Calculations on the electrode reaction [Cu(CH5N)(H2O)5]²⁺ + e⁻ = [Cu(CH5N)(H2O)3]⁺ + 2 H2O in aqueous solution (ligand, in any protonation state: methylamine) with PBE0-D3(BJ)/SMD//B3LYP-D4 with 12 explicit outer waters (remark: the method's mean absolute error on like measurements is 0.19 V) yield a standard reduction potential on the SHE scale of 0.28 V.
With PBE0-D3(BJ)/SMD//B3LYP-D4 with 12 explicit outer waters, we obtain for the aqueous redox couple [Cu(NH3)2(H2O)4]³⁺/[Cu(NH3)2(H2O)4]²⁺, written as [Cu(NH3)2(H2O)4]³⁺ + e⁻ ⇌ [Cu(NH3)2(H2O)4]²⁺ (remark: the method's mean absolute error on like measurements is 0.19 V) a standard reduction potential on the SHE scale of 2.46 V.
With ωB97M-V/SMD//B3LYP-D4 with 12 explicit outer waters plus a DLPNO-CCSD(T) correction found without them, we obtain for the aqueous [TeO2F3(OH)]²⁻/[TeOF3(OH)]²⁻ couple (2 H⁺ and 2 e⁻ consumed, H2O released) (remark: the method's mean absolute error on like measurements is 0.08 V) a standard reduction potential on the SHE scale of 1.03 V.
With r2SCAN-D4/SMD//B3LYP-D4 with 12 explicit outer waters, we obtain for the half-cell reaction [WOF(OH)3]⁻(aq) + H2O + H⁺(aq) + e⁻ ⇌ [WF(OH)4(H2O)]⁻(aq) in water (remark: the method's mean absolute error on like measurements is 0.30 V) a standard reduction potential on the SHE scale of -1.14 V.